First-principles data

compound	symmetry	system	method	remark	top zone-centre optical mode [cm^-1]
InGaAlP3	Cm	at 4 GPa	PBE	without LO-TO splitting	442